Computed values

- N$_{2}$TiZr (space group P4/mmm), ε$_{biax}$ = +1% in the (110) plane, all other strains zero: PBEsol calculated band gap 0.00 eV
- Al$_{2}$BiLaO$_{6}$ (space group R32): PBE calculated band gap 2.68 eV
- O$_{8}$ScTa$_{2}$Y (space group P2): LDA lattice parameter a 4.964 Å, lattice parameter b 5.480 Å, lattice parameter c 5.129 Å, theoretical density 7.446 g/cm^3, average nearest-neighbor distance 1.953 Å, angle β between the conventional lattice vectors a and c 94.51 deg
- InGa3TeSe3 (space group P3m1), +1.5% biaxial strain in the (0001) plane, other dimensions held: r2SCAN+rVV10 lowest optical-branch frequency at the BZ center (negative for an imaginary mode) 16.70 cm^-1
- GaAlAs2 (space group P3m1), +1.2% biaxial strain in the (0001) plane: GW (G0W0@PBEsol) calculated band gap 1.51 eV
- In3GaPSb3 (space group Pmm2), +3.6% uniaxial strain along [001]: PBE tension-positive uniaxial stress 1.596 GPa
- alpha-manganese sulfide (space group Fm-3m): PBE (remark: not the ground state) near-Fermi-level density of states (DOS, window half-width ≈ 0.2 eV) 0.503 states/eV per atom, average v$_{F}$ 5.462 10⁵ m/s, spin polarization near E$_{F}$ -1.11 %, maximum atom-resolved spin moment 4.041 Bohr magnetons; vs expt.: ordered moment 5 μB (α, for Mn, low temperature, neutron diffraction)
- Cu$_{2}$GaInO$_{4}$ (space group P-3m1), uniaxial ε_[1-100] = +2.4%, ε$_{⊥}$ = 0: MACE-MPA-0 (machine-learned potential) (remark: without LO-TO splitting) highest optical phonon frequency at Γ 642 cm^-1
- Nb2C (space group P-3m1), +1.5% uniaxial strain along [11-20], other dimensions held: PET-OMAD-S (machine-learned potential) strain energy 3.263 meV atom⁻¹, tension-positive uniaxial stress 4.978 GPa
- Hf$_{2}$LaNaO$_{6}$ (space group P4/mmm), under 6 GPa: PBEsol volume per atom 13.1 Å³ per atom
- Mg$_{2}$O$_{6}$SiSn (space group R3): rigid-ion Morse (force field) (remark: without LO-TO splitting) highest optical phonon frequency at Γ 830 cm^-1
- Cu2PbSnS5 (space group P3m1), at 1 GPa: rev-vdW-DF2 lattice parameter a 3.699 Å, lattice parameter c 14.47 Å, theoretical density 5.941 g/cm^3, average nearest-neighbor distance 2.529 Å, shortest Sn–X distance (X in the first shell) 2.580 Å, longest Sn–neighbour distance in the first coordination sphere 2.754 Å
- CGeSn$_{2}$ (space group P3m1): MACE-MPA-0 (machine-learned potential) (remark: without LO-TO splitting) highest optical phonon frequency at Γ 492 cm^-1
- zirconium monoarsenide (space group Fm-3m): PET-MAD-S 1.6 (machine-learned potential) Voigt–Reuss–Hill shear modulus 54.62 GPa, polycrystalline Young's modulus (Hill) 140.2 GPa, second-order elastic constant C$_{11}$ 265.4 GPa, second-order elastic constant C$_{12}$ 29.06 GPa, second-order elastic constant C$_{44}$ 30.67 GPa
- Pt$_{2}$SSe$_{2}$Te, atomically thin sheet: PBE (remark: doubtful) electron affinity 4.87 eV
- BaSrNI (space group R3m): PET-OMAD-S (machine-learned potential) second-order elastic constant C$_{44}$ 19.96 GPa, Hill-averaged Poisson ratio 0.273, longitudinal wave velocity of the polycrystalline aggregate 3.524 km/s, isotropic aggregate V$_{S}$ 1.968 km/s, elastic Debye temperature θ$_{D}$ 214.1 K
- barium titanate (space group I4/m), -1% (001) biaxial strain: r2SCAN lattice strain Δd/d$_{0}$ of the (001) planes 0.714 %
- wurtzite aluminum nitride (space group P6$_{3}$mc): PW91 elastic Debye temperature θ$_{D}$ 924.6 K; vs expt.: Debye temperature 950 K
- AsBiO$_{6}$Ru$_{2}$ (space group R3), under 12 GPa: PBEsol0 calculated band gap 0.00 eV
- Hf4Ti3N7 (space group R-3m), +4.5% uniaxial strain along [0001]: PBEsol near-Fermi-level density of states (DOS, window half-width ≈ 0.4 eV) 0.355 states/eV per atom, strain energy 23.20 meV atom⁻¹, tension-positive uniaxial stress 15.77 GPa
- LuBiAl2O6 (space group R3), +2.4% biaxial strain in the (0001) plane, other dimensions held: mBJ effective mass of electrons 0.52 m₀
- Ge$_{2}$S$_{3}$Se (space group P3m1): r2SCAN (remark: doubtful: it includes the strain energy of another functional's geometry) enthalpy of formation -0.21 eV/atom
- AlInO$_{3}$ (space group R3c), +1% (11-20) biaxial strain: PBE calculated smallest valence-to-conduction band gap at the same k-point 2.432 eV
- HfO$_{8}$TiZr$_{2}$ (space group Pm), +2.4% (001) biaxial strain: WC calculated band gap 3.04 eV